Calculated properties

| crystal | system | method | remark | result |
|---|---|---|---|---|
| trimethylsilylated α-cristobalite SiO2(101) (2.4 OSiMe3/nm², 2.4 OH/nm²) | C atom (in a molecule with no bond to the surface; bonded to 3 H and C; one of 6 alike) of intact adsorbed W(NtBu)2(NMe2)2, θ = 0.61 nm⁻² | HSE06 ΔSCF on r2SCAN+rVV10 geometries | not checked against measurements; one of several forms of this termination | core-level C 1s binding-energy shift (relative to C bonded to 3 H and C in gaseous W(NtBu)2(NMe2)2) -0.62 eV |
| bare β-Si3N4(0001) | C atom (bonded to 3 H and N; C-N 1.48 Å; one of 4 alike) of intact adsorbed ZrCp(NMe2)3, coverage 0.67 per nm² | HSE06 ΔSCF on r2SCAN+rVV10 geometries | not checked against measurements; the surface is metastable, as it has a lower form; partly dissociated, with a bond stretched by over 18% | C 1s BE shift vs. C bonded to 3 H and N in ZrCp(NMe2)3(g) -0.11 eV |
| Si(100)-(2×1) slab with one OH at the same end of every dimer in a row and one H at the opposite end | C atom (in C9H24HfN3; bonded to 3 H and N; one of 3 alike) of the adsorbed product of the step O-H* + Hf(NEtMe)4 → O-Hf(NEtMe)3* + HNEtMe, θ = 0.85 nm⁻² | HSE06 ΔSCF on r2SCAN+rVV10 geometries | not checked against measurements; the surface is metastable, as it has a lower form; the product may have lower forms | C 1s CLS referenced to C bonded to 3 H and N in free Hf(NMeEt)4, average of 4 like atoms -0.28 eV |
| hydroxylated (0001) surface of wurtzite ZnO with 5.6 bridging OH groups per nm² | C atom (bonded to 2 H, C and Zn, and to Zn of the surface) of intact adsorbed ZnEt2, θ = 0.92 nm⁻² | HSE06 ΔSCF on r2SCAN+rVV10 geometries | not checked against measurements; the slab has an unscreened polarization field; at best metastable, as a reacted form is lower; a bond of the surface opens | CLS of C 1s relative to C bonded to 2 H, C and Zn in diethylzinc vapour -1.76 eV |